Simulation summary

compound, symmetry, case, method, remark, result
monoclinic TlCrP2O7, #14, at T = 600 K, r²SCAN+U, -, cubic anharmonic force as a percentage of the harmonic force at classical thermal displacements 18; four-phonon share of heat-carrying phonon scattering in per cent 26; percentage of κ_lat carried by phonon coherences 58
triclinic AgMnPO4, #2, -, r²SCAN+U, -, closest P–O contact distance 1.52 Å; closest Mn–O contact distance 2.08 Å; closest Ag–O contact distance 2.24 Å
clinopyroxene CaZnGe2O6, C2/c, -, r²SCAN, -, cV(298 K) 0.540 J/g·K
tetragonal AgIn3As2S2, #115, at T = 600 K, r²SCAN+rVV10, -, "κL,a 0.95 W/m-K; lattice thermal conductivity κl in the b direction 0.95 W/m-K; κ_lat (c axis) 0.33 W/m-K"
ThCr2Si2-type BaNi2As2, -, -, r²SCAN, -, "root-mean-square displacement of barium along the c axis at 298 K 0.107 Å; root mean square atomic displacement (Ba, ⊥ c, 298 K) 0.101 Å; root-mean-square displacement of nickel along the c axis at 298 K 0.108 Å; root mean square atomic displacement (Ni, ⊥ c, 298 K) 0.123 Å; root-mean-square displacement of arsenic along the c axis at 298 K 0.113 Å; root mean square atomic displacement (As, ⊥ c, 298 K) 0.105 Å"
monoclinic CuPt2S4, #10, -, r²SCAN, -, rms displacement u_rms of S along [100] at T = 298 K 0.076 Å; rms displacement of S along the b axis at 298 K 0.072 Å; root-mean-square displacement of sulfur along the c axis at 298 K 0.077 Å
Fe3Sb4O6F6, R3m, -, r²SCAN+U and HSE06, has imaginary modes, high-frequency dielectric constant 3.29; refractive index (RI) 1.81; refractive index anisotropy (Δn) 0.003; normal-incidence reflectivity from ε∞ 0.084; αel 29.5 Å³ per formula unit; highest polar LO phonon frequency 780 1/cm
tetragonal Ba3CoO5, #140, -, r²SCAN+U, -, V/N 17.2 A^3/atom
1T-TiTe2, -, -, r²SCAN+rVV10, -, S11 + S12 at 0 K 11.5 1/TPa; compliance coefficient S13 (0 K) -5.57 1/TPa; compliance coefficient S33 (0 K) 36.0 1/TPa
hexagonal MoN, #194, -, r²SCAN, -, αV/3 at 1300 K 9.1 ppm/°C
monoclinic ordered Cd0.5Zn0.5Te, #8, -, HSE06 with spin–orbit coupling, -, "relaxation-time-normalized electrical conductivity of the undoped crystal along its most conductive axis at 900 K 0.00021 ×10¹⁸ per Ω m s; undoped electrical conductivity over relaxation time along the second principal axis at 900 K 0.00020 ×10¹⁸ per Ω m s; electrical conductivity divided by relaxation time (undoped, third-best conducting axis, 900 K) 0.00018 ×10¹⁸ per Ω m s"
tetragonal ordered FeSe0.5S0.5, #99, -, r²SCAN+rVV10, -, cV(298 K) 0.409 J/g·K